First-principles data

r2SCAN+rVV10 predicts that the band of the antisymmetric N-C stretch of CH3 bonded to N (mixed with the rock of CH3 bonded to N; the higher in wavenumber of 2 such; 4 modes per cell) at the reacting site after the step Hf(NMe2)4 → Hf(NMe2)3* + NMe2* on Ru(0001) (clean) (slab model with a cell area of 1.0 nm²) (remark: the product may have lower forms) has a mean length of the bonds involved in the stretch of 1.457 Å, an axial component of the bond's Cartesian interatomic force constant of 19.1 eV/Å² and a contrib. of named motion to band of 60 %.
rev-vdW-DF2 predicts that the band of the C-C stretch of CH3 bonded to C (the lower in wavenumber of 2 such; 3 modes per cell) at the reacting site after the step O-H* + Hf(OiPr)4 → O-Hf(OiPr)3* + iPrOH on alpha-cristobalite SiO2 (101) surface carrying 4.9 × 10¹⁴ single silanols/cm² (slab model with a cell area of 1.6 nm²) (remark: the product may have lower forms) has a mean length of the bonds involved in the stretch of 1.524 Å.
r2SCAN+rVV10 gives the band of the symmetric C-H stretch of CH3 bonded to Si (the higher in wavenumber of 2 such; 2 modes per cell) at the reacting site after the step SiMe3Cl → SiMe3* + Cl* on m-HfO2(-111) surface without adsorbates (slab model with a cell area of 1.3 nm²) (remark: the product may have lower forms) a mean length of the bonds involved in the stretch of 1.095 Å and an axial component of the bond's Cartesian interatomic force constant of 29.9 eV/Å².
PBEsol predicts that the band of the Ge-H stretch of GeH bonded to three Si (one mode per cell) at the reacting site before the step H* + H* → H2(g) (at an adatom and the nearest rest atom (Si-H and Ge-H)) on otherwise clean Si(111)-2×2 with adatoms (slab model with a cell area of 1.5 nm²) has a mean length of the bonds involved in the stretch of 1.547 Å.
r2SCAN+rVV10 gives the band of the antisymmetric Si-N stretch of NH bonded to two Si (the lower in wavenumber of 2 such; one mode per cell) at the reacting site after the step N-H* + Si(nPr)Cl3 → N-Si(nPr)Cl2* + HCl on β-Si3N4(0001) with 6.0 NH2 and 6.0 NH per nm² (1.5 nm² cell) (remark: the product may have lower forms) a mean length of the bonds involved in the stretch of 1.712 Å and an axial component of the bond's Cartesian interatomic force constant of 20.2 eV/Å².
r2SCAN+rVV10 gives the band of the W-F stretch of F bonded to W (mixed with the W-O stretch of OH bonded to Ga and W; skeletal bend at W bonded to five F and two O; the 3rd highest in wavenumber of 3 such; one mode per cell) at the reacting site before the step O-WF5* + H2O → O-WF4(OH)* + HF (earlier: WF6 binds at O-H and loses F as HF) on amorphous InGaZnO4 with 6.9 OH/nm² (slab model with a cell area of 1.2 nm²) (remark: one small patch, and a learned potential made the glass) a mean length of the bonds involved in the stretch of 1.920 Å, an axial component of the bond's Cartesian interatomic force constant of 16.3 eV/Å² and a contrib. of named motion to band of 30 %.